Relaxed structures from a DFT study of Zn on Ga's site at the threading screw (c-type) dislocation in GaN (P63mc)

They can include metastable forms and reference structures, such as a clean host or a free molecule. Learned potentials proposed many of the starting structures, and made any amorphous part.

The defect in the dipole's cell (Ga335N336Zn, net moment 1 μB), relaxed in r2SCAN:
672
Lattice="17.5781 -19.2567 2.5678 20.6375 19.2567 -2.5087 0 0 10.3674" pbc="T T T"
N 15.38 13.302 -1.387
N 16.966 10.536 -1.337
N 23.314 10.562 -1.304
N 24.896 13.328 -1.291
N 20.139 10.552 -1.243
N 18.547 13.313 -1.185
N 21.722 13.324 -1.159
N 23.293 16.093 -0.988
Ga 13.75 8.701 -0.917
Ga 26.522 8.727 -0.888
N 20.117 16.084 -0.943
Ga 15.347 11.455 -0.798
Ga 15.344 5.951 -0.66
Ga 24.923 5.986 -0.681
Ga 16.941 8.704 -0.684
Ga 23.33 8.727 -0.669
Ga 24.926 11.475 -0.732
Ga 20.135 8.717 -0.599
Ga 18.537 11.46 -0.617
Ga 21.732 11.47 -0.596
Ga 16.936 14.209 -0.568
Ga 18.541 5.964 -0.511
Ga 21.733 5.978 -0.516
Ga 20.128 14.213 -0.457
Ga 23.322 14.221 -0.508
Ga 23.327 3.242 -0.353
Ga 16.953 3.213 -0.33
Ga 20.144 3.225 -0.283
N 4.25 3.241 -0.249
Ga 18.519 16.957 -0.233
Ga 21.705 16.965 -0.221
Ga 12.197 0.462 0.019
Ga 15.384 0.467 -0.011
Ga 18.569 0.47 0
Ga 21.744 0.483 0.005
N 32.815 3.218 0.032
N 7.496 3.231 0.058
N 9.263 0.388 0.234
Ga 2.633 2.288 0.234
Ga 23.386 -2.264 0.374
Ga 5.828 2.287 0.354
Ga 34.458 2.262 0.398
N 28.271 -3.159 0.483
Ga 13.825 -2.284 0.48
N 9.053 5.952 0.501
N 31.232 5.963 0.485
Ga 26.578 -2.247 0.61
N 29.583 3.214 0.645
Ga 31.253 2.247 0.671
N 10.62 8.706 0.695
N 29.657 8.728 0.738
Ga 24.983 -5.015 0.779
N 8.948 -3.147 0.776
N 10.739 3.215 0.806
N 7.43 -5.927 0.92
Ga 12.243 -5.024 0.908
Ga 10.634 -2.244 0.937
Ga 9.051 2.385 0.871
Ga 7.394 5.033 0.872
Ga 32.874 5.015 0.868
N 28.066 5.963 0.932
N 12.222 5.946 0.97
N 13.792 8.699 1.039
Ga 10.65 -7.772 1.142
Ga 26.57 -7.778 1.078
Ga 8.986 7.78 1.148
N 26.487 8.729 1.067
Ga 28.157 -4.995 1.184
N 31.385 -3.166 1.158
N 15.391 11.443 1.156
N 24.9 11.495 1.223
N 5.814 -3.165 1.316
N 26.503 3.168 1.328
Ga 29.714 5.018 1.318
N 15.371 5.921 1.297
N 24.905 5.952 1.274
N 16.964 8.688 1.271
N 23.315 8.719 1.285
N 18.554 11.463 1.337
Ga 29.74 -7.787 1.446
Ga 9.063 -4.986 1.363
N 13.8 3.138 1.436
Ga 10.582 5.025 1.389
N 18.552 5.934 1.444
N 21.731 5.947 1.439
N 20.139 8.706 1.355
N 21.726 11.479 1.357
N 16.978 14.222 1.386
N 23.31 14.252 1.447
Ga 7.478 -7.772 1.498
N 34.523 -3.171 1.525
Ga 12.163 7.788 1.536
Ga 28.116 7.8 1.546
N 20.139 14.236 1.497
Ga 29.752 -2.206 1.553
N 16.972 3.166 1.627
N 23.335 3.181 1.604
Ga 13.756 10.537 1.647
Ga 31.33 -5.034 1.69
N 7.163 -0.371 1.664
N 28.288 0.351 1.673
N 20.154 3.179 1.673
Ga 26.524 10.564 1.716
N 18.549 16.993 1.72
N 21.715 17.002 1.733
Ga 5.877 -5.032 1.785
N 4.165 -0.39 1.808
Ga 28.147 2.304 1.831
Ga 26.533 5.053 1.81
Ga 15.346 7.783 1.838
Ga 24.932 7.809 1.845
Ga 15.369 13.258 1.845
Ga 7.397 -2.253 1.889
N 1.025 -0.409 1.857
N 32.888 -0.38 1.896
N 36.072 -0.412 1.926
N 15.413 0.395 1.945
N 24.979 0.41 1.929
Ga 13.751 5.028 1.867
Ga 16.95 10.528 1.893
Ga 23.335 10.559 1.926
Ga 24.93 13.317 1.937
N 12.251 0.29 1.974
N 18.588 0.418 1.956
N 21.775 0.425 1.961
Ga 18.544 7.791 1.995
Ga 21.739 7.804 1.998
Ga 20.141 10.546 1.988
Ga 18.544 13.286 2.044
N 29.55 -0.291 2.055
Ga 12.229 2.219 2.052
Ga 16.949 5.042 2.095
Ga 23.338 5.059 2.077
Ga 21.735 13.302 2.07
Ga 4.249 -2.28 2.189
Ga 32.912 -2.298 2.167
N 2.62 2.352 2.191
Ga 20.145 5.051 2.158
Ga 23.323 16.057 2.239
N 15.397 -16.031 2.315
N 18.611 -16.023 2.255
N 17.016 -2.337 2.275
N 20.208 -2.327 2.255
N 23.413 -2.325 2.332
Ga 8.806 0.344 2.308
Ga 15.38 2.288 2.314
Ga 24.944 2.312 2.266
N 5.806 2.381 2.303
Ga 20.129 16.042 2.285
N 13.836 -2.362 2.432
Ga 18.563 2.3 2.392
Ga 21.751 2.309 2.387
N 34.441 2.343 2.358
N 17.002 -13.291 2.508
N 20.213 -13.284 2.512
N 18.613 -5.072 2.482
N 21.812 -5.063 2.529
N 18.609 -10.549 2.608
N 17.011 -7.814 2.63
N 20.213 -7.807 2.615
N 15.418 -5.082 2.583
N 26.648 -2.348 2.583
Ga 2.602 0.462 2.592
Ga 5.718 0.474 2.585
N 13.792 -13.292 2.666
N 23.426 -13.288 2.691
N 15.403 -10.554 2.688
N 21.816 -10.545 2.683
N 25.01 -5.051 2.734
Ga 17.004 -0.454 2.696
Ga 20.181 -0.446 2.695
Ga 23.368 -0.434 2.715
Ga 26.567 -0.438 2.727
Ga 34.492 0.442 2.7
Ga 31.375 0.529 2.712
Ga 37.658 0.453 2.672
N 31.226 2.408 2.662
Ga 17.015 -16.974 2.808
N 13.812 -7.818 2.796
N 23.414 -7.8 2.753
Ga 13.845 -0.46 2.75
N 8.965 2.271 2.827
N 7.423 5.062 2.825
N 32.846 5.068 2.825
N 12.2 -10.54 2.915
N 25.017 -10.549 2.915
N 12.232 -5.092 2.86
N 10.679 -2.422 2.897
N 26.603 -7.797 3.034
Ga 18.614 -3.202 2.974
Ga 21.801 -3.191 3.008
Ga 4.203 3.213 2.977
Ga 15.418 -14.23 3.134
Ga 18.608 -14.222 3.063
Ga 21.794 -14.22 3.148
N 10.61 -7.774 3.1
N 28.202 -5.064 3.141
Ga 15.443 -3.212 3.064
Ga 10.716 -0.536 3.106
N 9.032 7.769 3.107
Ga 17.016 -11.473 3.241
Ga 20.202 -11.466 3.241
Ga 17.027 -5.963 3.202
Ga 20.208 -5.952 3.179
Ga 24.999 -3.169 3.18
Ga 15.43 -8.722 3.344
Ga 18.614 -8.714 3.256
Ga 21.798 -8.707 3.321
Ga 23.391 -5.942 3.306
N 9.01 -4.993 3.324
Ga 7.378 3.18 3.271
Ga 32.867 3.187 3.253
N 29.634 5.017 3.283
Ga 13.828 -11.473 3.394
Ga 23.385 -11.467 3.401
N 29.786 -7.797 3.403
Ga 13.853 -5.976 3.383
Ga 12.302 -3.242 3.363
N 10.627 4.973 3.351
Ga 24.976 -8.71 3.536
N 7.434 -7.756 3.456
N 29.929 -2.482 3.494
N 12.204 7.755 3.494
N 28.069 7.789 3.503
Ga 12.239 -8.708 3.573
Ga 26.558 -5.951 3.603
N 31.415 -5.085 3.64
N 13.789 10.531 3.603
Ga 10.651 -11.471 3.686
Ga 10.655 -5.936 3.727
N 5.846 -4.981 3.743
Ga 28.193 -3.239 3.706
Ga 8.98 5.927 3.725
Ga 31.288 5.937 3.711
N 26.489 10.561 3.671
N 7.43 -2.172 3.848
N 27.958 2.245 3.782
N 13.796 4.987 3.824
N 26.462 5.038 3.764
N 15.376 7.766 3.794
N 24.896 7.801 3.799
N 16.964 10.538 3.847
N 15.373 13.307 3.798
Ga 9.064 -8.698 3.903
Ga 28.151 -8.712 3.868
Ga 29.65 3.188 3.89
N 18.552 7.781 3.948
Ga 10.573 8.701 3.922
N 20.139 10.551 3.941
N 23.314 10.561 3.88
N 24.897 13.327 3.893
Ga 29.75 -5.968 4.036
Ga 9.079 -3.167 3.981
N 12.241 2.177 3.997
Ga 10.565 3.139 3.998
N 16.966 5.013 4.049
N 23.304 5.039 4.03
N 21.725 7.795 3.951
Ga 29.703 8.715 3.965
N 18.547 13.31 3.998
N 21.723 13.323 4.025
Ga 7.478 -5.932 4.147
N 32.99 -2.279 4.111
N 4.256 -2.233 4.145
Ga 29.728 -0.704 4.149
N 20.138 5.028 4.111
N 24.868 2.28 4.217
Ga 12.153 5.933 4.197
Ga 28.111 5.964 4.158
N 20.118 16.082 4.241
N 23.294 16.092 4.195
N 15.381 2.247 4.268
N 18.556 2.265 4.346
N 21.723 2.275 4.34
Ga 13.749 8.701 4.267
Ga 26.523 8.724 4.295
Ga 31.39 -3.303 4.411
Ga 15.343 11.457 4.386
Ga 5.897 -3.177 4.541
N 2.647 0.502 4.544
N 5.85 0.536 4.518
Ga 15.343 5.951 4.524
Ga 24.921 5.986 4.502
Ga 16.94 8.705 4.5
Ga 23.33 8.727 4.515
Ga 24.926 11.474 4.452
N 20.152 -0.483 4.649
N 34.506 0.486 4.644
N 37.678 0.492 4.625
Ga 26.501 3.252 4.555
Ga 20.135 8.717 4.585
Ga 18.536 11.459 4.567
Ga 21.732 11.469 4.587
Ga 16.935 14.205 4.618
N 13.775 -0.509 4.707
N 16.974 -0.491 4.65
N 23.302 -0.481 4.667
N 26.377 -0.487 4.679
N 31.303 0.381 4.67
Ga 13.742 3.2 4.659
Ga 18.539 5.965 4.672
Ga 21.731 5.979 4.668
Ga 20.128 14.212 4.727
Ga 23.322 14.221 4.676
N 17.005 -16.916 4.765
Ga 34.527 -3.234 4.756
Ga 23.32 3.244 4.83
N 18.597 -3.228 4.929
Ga 7.506 -0.403 4.902
Ga 27.979 0.51 4.889
N 4.25 3.242 4.935
Ga 16.95 3.214 4.854
Ga 20.139 3.226 4.9
Ga 18.517 16.955 4.947
N 18.605 -14.175 5.018
N 15.392 -3.234 5.021
N 21.801 -3.224 4.964
Ga 4.259 -0.449 5.041
Ga 21.705 16.964 4.962
N 15.405 -14.183 5.09
N 21.803 -14.165 5.101
N 20.212 -5.965 5.133
N 25.008 -3.219 5.14
Ga 1.06 -0.461 5.086
Ga 32.911 -0.514 5.092
N 10.464 -0.406 5.087
N 17.006 -11.444 5.194
N 20.21 -11.438 5.194
N 18.61 -8.705 5.21
N 17.005 -5.969 5.157
Ga 36.091 -0.473 5.155
Ga 12.197 0.461 5.203
Ga 15.382 0.467 5.173
Ga 18.563 0.471 5.183
Ga 21.729 0.483 5.188
Ga 24.863 0.515 5.156
N 7.496 3.232 5.242
N 32.788 3.189 5.219
N 13.803 -11.448 5.35
N 15.404 -8.708 5.298
N 21.816 -8.704 5.275
N 13.795 -5.966 5.34
N 23.419 -5.963 5.263
N 12.166 -3.208 5.327
N 23.412 -11.447 5.356
N 9.264 0.389 5.417
Ga 2.633 2.289 5.418
Ga 15.414 -16.063 5.543
Ga 18.601 -16.051 5.483
N 12.198 -8.706 5.53
N 25.017 -8.716 5.493
Ga 17.005 -2.285 5.504
Ga 20.19 -2.279 5.483
Ga 5.828 2.287 5.537
N 10.606 -11.471 5.644
N 26.618 -5.957 5.562
Ga 23.375 -2.265 5.557
Ga 34.453 2.255 5.583
Ga 17.011 -13.305 5.737
Ga 20.195 -13.296 5.741
N 10.591 -5.938 5.686
Ga 18.609 -5.036 5.712
N 28.229 -3.18 5.66
Ga 13.824 -2.285 5.664
N 9.053 5.953 5.685
N 31.225 5.953 5.669
Ga 18.607 -10.546 5.838
N 28.198 -8.725 5.826
Ga 20.204 -7.788 5.845
Ga 15.425 -5.04 5.813
Ga 21.796 -5.03 5.758
Ga 26.551 -2.244 5.786
N 29.568 3.182 5.841
Ga 13.83 -13.308 5.892
Ga 23.378 -13.301 5.917
Ga 15.423 -10.551 5.918
Ga 21.794 -10.543 5.912
N 9.02 -8.704 5.859
Ga 17.017 -7.794 5.861
Ga 31.241 2.207 5.917
N 10.62 8.709 5.878
N 29.656 8.725 5.922
Ga 13.832 -7.795 6.027
Ga 23.39 -7.786 5.981
N 29.788 -5.951 5.993
Ga 24.976 -5.019 5.962
N 8.948 -3.148 5.96
N 10.739 3.216 5.99
Ga 12.237 -10.551 6.142
Ga 24.979 -10.552 6.143
N 7.43 -5.928 6.103
Ga 12.242 -5.025 6.092
Ga 10.633 -2.245 6.121
Ga 9.051 2.386 6.055
Ga 7.394 5.033 6.056
Ga 32.866 5.002 6.05
N 28.064 5.957 6.113
N 12.221 5.947 6.154
N 13.792 8.702 6.222
Ga 10.65 -7.774 6.326
Ga 26.567 -7.782 6.262
N 31.354 -3.151 6.345
Ga 8.987 7.782 6.332
N 26.487 8.728 6.251
N 15.388 11.449 6.339
Ga 28.145 -5.001 6.369
N 24.9 11.495 6.407
Ga 9.063 -4.986 6.547
N 5.814 -3.165 6.5
N 26.48 3.179 6.514
Ga 29.71 5.006 6.506
N 15.371 5.923 6.481
N 24.9 5.957 6.457
N 16.962 8.691 6.454
N 20.137 8.708 6.539
N 23.313 8.722 6.469
N 18.552 11.467 6.521
N 21.725 11.481 6.541
Ga 29.738 -7.787 6.63
N 13.799 3.138 6.62
Ga 10.582 5.026 6.573
N 18.55 5.936 6.627
N 21.727 5.95 6.622
N 16.973 14.23 6.572
N 23.309 14.252 6.631
Ga 7.478 -7.773 6.682
N 34.522 -3.183 6.712
Ga 29.695 -2.195 6.712
Ga 12.163 7.789 6.719
Ga 28.116 7.796 6.729
N 20.137 14.237 6.681
N 7.164 -0.372 6.847
N 16.969 3.167 6.811
N 23.323 3.187 6.787
Ga 13.755 10.541 6.831
Ga 31.32 -5.025 6.872
N 28.128 0.363 6.874
N 20.149 3.181 6.857
Ga 26.524 10.563 6.899
N 18.545 16.996 6.902
N 21.713 17.002 6.917
Ga 5.877 -5.032 6.969
N 1.032 -0.41 7.041
N 4.168 -0.391 6.991
N 32.959 -0.415 7.03
Ga 28.112 2.302 7.012
Ga 26.526 5.059 6.993
Ga 15.345 7.785 7.022
Ga 24.93 7.811 7.029
Ga 15.365 13.265 7.028
Ga 7.397 -2.253 7.073
N 36.092 -0.414 7.112
N 15.411 0.395 7.129
N 18.583 0.419 7.139
N 21.76 0.427 7.145
N 24.938 0.421 7.119
Ga 13.75 5.029 7.05
Ga 16.948 10.531 7.076
Ga 23.333 10.56 7.11
Ga 24.929 13.317 7.121
N 29.367 -0.282 7.223
N 12.25 0.29 7.158
Ga 12.229 2.22 7.236
Ga 18.543 7.793 7.179
Ga 21.737 7.807 7.182
Ga 20.139 10.548 7.172
Ga 18.54 13.29 7.228
Ga 32.908 -2.291 7.345
Ga 16.948 5.043 7.278
Ga 20.142 5.053 7.342
Ga 23.334 5.063 7.261
Ga 21.733 13.303 7.254
N 18.61 -16.023 7.439
Ga 4.25 -2.28 7.373
N 20.205 -2.327 7.44
N 2.622 2.352 7.374
Ga 23.322 16.057 7.422
N 15.393 -16.032 7.5
N 17.014 -2.338 7.459
N 23.405 -2.323 7.516
Ga 8.806 0.344 7.492
Ga 15.378 2.288 7.498
Ga 24.928 2.32 7.451
N 34.443 2.34 7.544
N 5.807 2.381 7.487
Ga 20.126 16.044 7.468
N 13.835 -2.362 7.615
Ga 18.56 2.301 7.576
Ga 21.745 2.311 7.57
N 17 -13.292 7.692
N 20.212 -13.284 7.696
N 18.612 -5.072 7.666
N 21.811 -5.064 7.713
N 13.784 -13.301 7.848
N 18.608 -10.55 7.791
N 17.009 -7.815 7.814
N 20.213 -7.808 7.799
N 15.417 -5.082 7.767
N 26.632 -2.334 7.767
Ga 2.606 0.462 7.776
Ga 5.719 0.474 7.769
N 23.426 -13.287 7.875
N 15.401 -10.557 7.872
N 21.816 -10.545 7.867
N 23.414 -7.799 7.937
N 25.009 -5.049 7.918
Ga 13.844 -0.46 7.934
Ga 17.001 -0.454 7.88
Ga 20.174 -0.446 7.88
Ga 23.349 -0.433 7.9
Ga 26.522 -0.426 7.899
Ga 34.501 0.429 7.875
Ga 37.667 0.453 7.856
Zn 31.549 0.593 7.904
N 31.211 2.494 7.888
Ga 17.014 -16.975 7.992
N 13.811 -7.82 7.98
N 12.231 -5.093 8.044
N 8.965 2.272 8.011
N 7.424 5.062 8.009
N 32.857 5.093 8.004
N 12.197 -10.545 8.099
N 25.018 -10.546 8.099
N 10.679 -2.423 8.081
Ga 18.607 -14.222 8.247
N 26.605 -7.788 8.219
Ga 15.442 -3.212 8.248
Ga 18.613 -3.203 8.157
Ga 21.798 -3.191 8.191
Ga 4.204 3.214 8.161
Ga 15.415 -14.232 8.318
Ga 21.794 -14.219 8.331
N 10.609 -7.775 8.284
N 28.207 -5.038 8.331
Ga 10.716 -0.536 8.29
N 9.033 7.77 8.29
Ga 17.015 -11.474 8.424
Ga 20.202 -11.466 8.424
Ga 18.613 -8.714 8.44
Ga 17.026 -5.964 8.386
Ga 20.207 -5.953 8.363
Ga 24.996 -3.167 8.362
Ga 32.876 3.215 8.437
Ga 15.429 -8.724 8.527
Ga 21.798 -8.707 8.505
Ga 23.391 -5.942 8.49
N 9.01 -4.993 8.508
Ga 12.301 -3.243 8.547
Ga 7.378 3.181 8.454
N 10.628 4.973 8.535
N 29.63 5.044 8.463
Ga 13.825 -11.478 8.577
Ga 23.386 -11.465 8.585
N 7.434 -7.757 8.64
N 29.785 -7.79 8.587
Ga 13.852 -5.978 8.567
Ga 24.978 -8.706 8.72
N 29.936 -2.42 8.679
N 12.205 7.755 8.678
N 28.067 7.796 8.686
Ga 12.238 -8.711 8.756
Ga 26.563 -5.94 8.787
N 31.411 -5.068 8.822
N 13.791 10.531 8.787
Ga 10.649 -11.477 8.87
Ga 10.655 -5.937 8.91
N 5.845 -4.982 8.927
Ga 28.202 -3.204 8.89
N 26.466 5.042 8.949
Ga 8.98 5.927 8.909
Ga 31.292 5.947 8.892
N 26.488 10.563 8.855
N 7.429 -2.172 9.032
N 27.981 2.264 8.967
N 13.796 4.987 9.008
N 15.377 7.765 8.978
N 24.897 7.801 8.984
Ga 9.063 -8.7 9.086
Ga 28.151 -8.709 9.052
Ga 29.679 3.209 9.05
N 18.553 7.78 9.132
N 21.726 7.794 9.135
Ga 10.573 8.702 9.105
Ga 29.703 8.718 9.148
Ga 29.75 -5.96 9.219
Ga 9.079 -3.167 9.164
Ga 29.815 -0.599 9.192
N 12.242 2.178 9.181
Ga 10.565 3.139 9.182
N 16.967 5.013 9.233
N 23.307 5.038 9.214
Ga 7.478 -5.933 9.33
N 32.98 -2.252 9.301
N 4.255 -2.233 9.329
N 20.14 5.027 9.295
Ga 28.112 5.972 9.343
N 24.882 2.283 9.403
Ga 12.154 5.933 9.381
N 15.383 2.247 9.452
N 18.559 2.265 9.53
N 21.73 2.275 9.524
Ga 31.387 -3.286 9.59
Ga 5.896 -3.177 9.725
N 2.644 0.502 9.729
N 5.849 0.536 9.701
Ga 26.512 3.259 9.739
N 16.978 -0.491 9.835
N 20.163 -0.482 9.834
N 34.482 0.483 9.836
N 37.67 0.492 9.811
Ga 13.743 3.2 9.842
N 17.008 -16.916 9.949
Ga 34.519 -3.222 9.936
N 13.777 -0.509 9.89
N 23.329 -0.478 9.854
N 26.453 -0.464 9.868
N 31.276 0.457 9.931
N 18.601 -3.227 10.113
N 21.809 -3.221 10.148
Ga 7.506 -0.404 10.086
Ga 28.019 0.573 10.071
N 18.607 -14.174 10.201
N 15.393 -3.233 10.205
Ga 4.258 -0.449 10.225
N 15.407 -14.181 10.273
N 21.804 -14.165 10.285
N 17.007 -5.967 10.34
N 20.214 -5.963 10.317
N 25.027 -3.209 10.325
Ga 1.055 -0.461 10.27
Ga 32.877 -0.494 10.293
Ga 36.08 -0.473 10.337
N 10.465 -0.406 10.271
Ga 24.897 0.515 10.336
N 17.008 -11.443 10.378
N 20.211 -11.437 10.378
N 18.612 -8.703 10.393
N 23.424 -5.959 10.447
N 13.808 -11.44 10.532
N 23.414 -11.446 10.54
N 15.406 -8.705 10.481
N 21.818 -8.702 10.459
N 13.797 -5.964 10.524
N 12.167 -3.207 10.511
Ga 15.415 -16.062 10.724
Ga 18.603 -16.05 10.666
N 12.2 -8.703 10.713
N 25.02 -8.712 10.676
N 26.627 -5.949 10.746
Ga 17.007 -2.284 10.687
Ga 20.196 -2.279 10.667
N 10.608 -11.462 10.827
Ga 17.013 -13.304 10.921
Ga 20.196 -13.295 10.925
N 10.591 -5.936 10.87
Ga 18.611 -5.035 10.895
Ga 21.799 -5.028 10.942
Ga 18.609 -10.545 11.021
N 9.02 -8.7 11.043
N 28.2 -8.724 11.01
Ga 17.019 -7.792 11.044
Ga 20.205 -7.787 11.029
Ga 15.426 -5.039 10.997
Ga 13.838 -13.297 11.075
Ga 23.379 -13.3 11.101
Ga 15.426 -10.546 11.101
Ga 21.795 -10.541 11.096
Ga 13.833 -7.793 11.21
Ga 23.392 -7.784 11.165
N 29.796 -5.951 11.176
Ga 24.981 -10.55 11.326
Ga 12.239 -10.546 11.325
